Task: estimate the r2SCAN+rVV10 result for a cubic germanium (111)/hexagonal boron nitride (0001) junction.
Answer: ideal work of separation (W_sep) 0.269 J/m², shortest film–substrate distance 3.37 angstrom and interface dipole 0.538 eV

Task: estimate the r2SCAN+rVV10 result for a tetragonal titanium aluminide (101)/cubic nickel monoaluminide (110) junction.
Answer: ideal work of separation (W_sep) 3.28 J/m², shortest film–substrate distance 2.36 angstrom and Φ(TiAl) − Φ(NiAl) -0.542 eV

Task: estimate the r2SCAN+rVV10 result for a hexagonal tantalum disilicide (10-10)/cubic zinc selenide (110) junction.
Answer: shortest film–substrate distance 2.39 angstrom and interface dipole -0.933 eV

Task: estimate the r2SCAN+rVV10 result for a fcc copper (110)/X1-La2SiO5 (100) junction (remark: this method failed a lab check: work of separation).
Answer: ideal work of separation (W_sep) 1.11 J/m²

Q: What does r2SCAN+rVV10 with HSE06 band edges give for pyrite-type platinum diarsenide (110)/hexagonal molybdenum ditelluride (0001), lattice match 2?
A: The valence band offset ΔEv (positive if lower in MoTe2) is 0.428 eV.

Q: What does r2SCAN+rVV10 give for a cubic TiW (100) [bcc (100)]/tetragonal BaAl2Te4 (100) junction (remark: this method failed a lab check: work of separation)?
A: The ideal work of separation (W_sep) is 1.05 J/m².

Q: What does r2SCAN+rVV10 give for Fm-3m K2S(111) on F-43m CdTe(110)?
A: The ideal work of separation (W_sep) is 0.166 J/m², the shortest film–substrate distance is 3.40 angstrom and the interface dipole is -0.818 eV.

Q: What does r2SCAN+rVV10 give for P63/mmc Co(10-10) on P42/nmc ZrO2(001), fit 2 (remark: this method failed a lab check: work of separation)?
A: The ideal work of separation (W_sep) is 1.38 J/m².